Relaxed structures from a DFT study of Pt at the Σ13 (510)[001] symmetric tilt grain boundary in bcc Mo

They can include metastable forms and reference structures, such as a clean host or a free molecule. Learned potentials proposed many of the starting structures, and made any amorphous part.

A slab (125 Mo and 1 Pt atoms), relaxed in r2SCAN with the first 18 atoms held:
126
Lattice="4.7262 8.0329 0 -4.7262 8.0329 0 0 0 38.15" pbc="T T F"
Mo -0.001 0.581 16.855
Mo -1.576 8.614 16.855
Mo 1.574 8.614 16.855
Mo -0.001 3.778 17.191
Mo -1.576 11.811 17.191
Mo 1.574 11.811 17.191
Mo -3.152 6.834 18.464
Mo -0.001 6.834 18.464
Mo 3.15 6.834 18.464
Mo -3.152 9.975 18.459
Mo -0.001 9.975 18.459
Mo 3.15 9.975 18.459
Mo -0.001 3.777 19.731
Mo -1.576 11.81 19.731
Mo 1.574 11.81 19.731
Mo -0.001 0.579 20.065
Mo -1.576 8.612 20.065
Mo 1.574 8.612 20.065
Mo -1.576 4.218 6.504
Mo 1.574 4.22 6.505
Mo -0.001 12.251 6.504
Mo -1.575 7.398 7.107
Mo 1.575 7.391 7.107
Mo -0.003 15.43 7.107
Mo -0.001 2.527 7.527
Mo -1.576 10.56 7.527
Mo 1.574 10.56 7.526
Mo -3.152 5.578 8.117
Mo -0.001 5.578 8.118
Mo 3.15 5.578 8.118
Mo -3.152 8.633 8.733
Mo -0.001 8.633 8.733
Mo 3.15 8.633 8.733
Mo -1.577 3.69 9.406
Mo 1.574 3.69 9.406
Mo -0.001 11.723 9.406
Mo -1.576 6.794 10.053
Mo 1.574 6.794 10.054
Mo -0.001 14.827 10.053
Mo -0.001 1.839 10.615
Mo -1.576 9.872 10.615
Mo 1.574 9.873 10.616
Mo -0.001 4.947 11.225
Mo -1.576 12.979 11.225
Mo 1.574 12.98 11.225
Mo -3.152 8.028 11.87
Mo -0.001 8.028 11.87
Mo 3.15 8.028 11.87
Mo -1.576 3.087 12.463
Mo 1.574 3.087 12.463
Mo -0.001 11.12 12.463
Mo -1.576 6.18 13.14
Mo 1.574 6.18 13.14
Mo -0.001 14.213 13.14
Mo -0.001 1.227 13.718
Mo -1.576 9.26 13.718
Mo 1.574 9.26 13.718
Mo -0.001 4.349 14.279
Mo -1.577 12.382 14.279
Mo 1.574 12.382 14.279
Mo -3.152 7.412 15.007
Mo -0.001 7.412 15.007
Mo 3.15 7.412 15.007
Mo -3.152 10.495 15.478
Mo -0.001 10.495 15.479
Mo 3.15 10.495 15.478
Mo -1.576 5.631 16.269
Mo 1.574 5.631 16.269
Mo -0.001 13.665 16.269
Mo -1.576 5.63 20.658
Mo 1.574 5.63 20.659
Mo -0.001 13.664 20.656
Mo -3.152 10.499 21.437
Mo -0.001 10.498 21.436
Mo 3.15 10.499 21.437
Mo -3.152 7.411 21.913
Mo -0.001 7.409 21.908
Mo 3.15 7.411 21.913
Mo -0.001 4.349 22.645
Mo -1.576 12.383 22.64
Mo 1.575 12.383 22.64
Mo -0.001 1.226 23.192
Mo -1.577 9.259 23.199
Mo 1.575 9.259 23.199
Mo -1.576 6.184 23.8
Mo 1.574 6.184 23.8
Mo -0.001 14.218 23.795
Mo -1.575 3.098 24.462
Mo 1.574 3.098 24.462
Mo -0.001 11.131 24.459
Mo -3.152 8.029 25.036
Mo -0.001 8.029 25.031
Mo 3.15 8.029 25.036
Mo -0.001 4.955 25.699
Mo -1.576 12.98 25.682
Mo 1.575 12.98 25.682
Mo -0.001 1.861 26.286
Mo -1.575 9.881 26.297
Mo 1.573 9.881 26.297
Mo -1.571 6.795 26.932
Mo 1.57 6.795 26.932
Mo -0.001 14.838 26.918
Mo -1.574 3.712 27.538
Mo 1.573 3.712 27.538
Mo -0.001 11.737 27.535
Mo -0.001 8.648 28.103
Mo -3.161 8.663 28.099
Mo 3.16 8.663 28.099
Mo -3.153 5.542 28.752
Mo -0.001 5.541 28.808
Mo 3.152 5.542 28.752
Mo 0 2.455 29.416
Mo -1.556 10.486 29.415
Mo 1.555 10.486 29.415
Mo -1.622 7.495 30.029
Mo 1.621 7.495 30.029
Mo -0.001 15.434 30.063
Mo -1.652 4.303 30.568
Mo 1.651 4.303 30.568
Mo 0 12.417 30.628
Mo -3.17 9.272 31.043
Mo 3.169 9.272 31.043
Mo 0 9.144 31.08
Pt 0 6.124 31.618
Mo -3.099 6.071 31.652
Mo 3.098 6.071 31.652

A slab (126 Mo and 1 Pt atoms), relaxed in r2SCAN with the first 18 atoms held:
127
Lattice="4.7262 8.0329 0 -4.7262 8.0329 0 0 0 38.15" pbc="T T F"
Mo -0.001 0.581 16.855
Mo -1.576 8.614 16.855
Mo 1.574 8.614 16.855
Mo -0.001 3.778 17.191
Mo -1.576 11.811 17.191
Mo 1.574 11.811 17.191
Mo -3.152 6.834 18.464
Mo -0.001 6.834 18.464
Mo 3.15 6.834 18.464
Mo -3.152 9.975 18.459
Mo -0.001 9.975 18.459
Mo 3.15 9.975 18.459
Mo -0.001 3.777 19.731
Mo -1.576 11.81 19.731
Mo 1.574 11.81 19.731
Mo -0.001 0.579 20.065
Mo -1.576 8.612 20.065
Mo 1.574 8.612 20.065
Mo -1.577 4.217 6.504
Mo 1.573 4.219 6.505
Mo -0.003 12.25 6.504
Mo -1.575 7.397 7.107
Mo 1.574 7.389 7.107
Mo -0.005 15.428 7.107
Mo -0.002 2.526 7.527
Mo -1.577 10.559 7.527
Mo 1.573 10.559 7.526
Mo -3.153 5.577 8.117
Mo -0.002 5.577 8.118
Mo 3.149 5.577 8.119
Mo -3.153 8.631 8.733
Mo -0.002 8.632 8.733
Mo 3.149 8.632 8.733
Mo -1.578 3.689 9.406
Mo 1.574 3.689 9.406
Mo -0.001 11.722 9.406
Mo -1.577 6.793 10.053
Mo 1.574 6.793 10.054
Mo -0.002 14.826 10.053
Mo -0.002 1.838 10.616
Mo -1.577 9.871 10.616
Mo 1.574 9.871 10.616
Mo -0.002 4.946 11.225
Mo -1.577 12.979 11.225
Mo 1.574 12.979 11.225
Mo -3.152 8.027 11.87
Mo -0.002 8.027 11.87
Mo 3.149 8.027 11.87
Mo -1.577 3.086 12.463
Mo 1.574 3.086 12.464
Mo -0.002 11.119 12.463
Mo -1.577 6.179 13.14
Mo 1.574 6.179 13.14
Mo -0.001 14.212 13.14
Mo -0.001 1.226 13.718
Mo -1.577 9.259 13.718
Mo 1.574 9.259 13.719
Mo -0.001 4.348 14.279
Mo -1.577 12.382 14.279
Mo 1.574 12.381 14.279
Mo -3.152 7.411 15.007
Mo -0.001 7.411 15.007
Mo 3.15 7.411 15.007
Mo -3.152 10.495 15.478
Mo -0.001 10.495 15.478
Mo 3.149 10.495 15.478
Mo -1.576 5.631 16.268
Mo 1.574 5.631 16.268
Mo -0.001 13.665 16.269
Mo -1.576 5.631 20.655
Mo 1.574 5.63 20.655
Mo -0.001 13.664 20.659
Mo -3.152 10.5 21.437
Mo -0.001 10.498 21.437
Mo 3.15 10.5 21.437
Mo -3.152 7.413 21.911
Mo -0.001 7.412 21.91
Mo 3.15 7.413 21.911
Mo -0.001 4.35 22.643
Mo -1.577 12.383 22.638
Mo 1.575 12.383 22.638
Mo -0.001 1.229 23.201
Mo -1.577 9.262 23.199
Mo 1.575 9.262 23.199
Mo -1.576 6.185 23.792
Mo 1.575 6.185 23.792
Mo -0.001 14.218 23.797
Mo -1.575 3.099 24.466
Mo 1.574 3.099 24.466
Mo -0.001 11.131 24.463
Mo -3.151 8.034 25.04
Mo -0.001 8.031 25.035
Mo 3.15 8.034 25.04
Mo 0 4.949 25.69
Mo -1.576 12.983 25.673
Mo 1.575 12.983 25.673
Mo -0.001 1.86 26.304
Mo -1.577 9.892 26.302
Mo 1.576 9.892 26.302
Mo -1.573 6.798 26.905
Mo 1.573 6.798 26.906
Mo -0.001 14.838 26.909
Mo 0 11.739 27.535
Mo -1.58 3.706 27.562
Mo 1.579 3.706 27.562
Mo -3.149 8.665 28.122
Mo 0 8.653 28.104
Mo 3.149 8.665 28.122
Mo -3.158 5.56 28.727
Mo 3.157 5.56 28.727
Mo 0 5.553 28.76
Mo 0 2.456 29.413
Mo -1.569 10.491 29.436
Mo 1.568 10.491 29.436
Mo -1.558 7.425 30.024
Mo 1.557 7.425 30.025
Mo -0.001 15.491 30.014
Mo 0 12.443 30.597
Mo -1.646 4.427 30.661
Mo 1.646 4.426 30.662
Mo -3.126 9.188 31.118
Mo -0.001 9.23 31.054
Mo 3.125 9.189 31.117
Mo 0 6.02 31.688
Mo -3.164 6.136 31.655
Mo 3.164 6.135 31.656
Pt 0 3.05 32.144
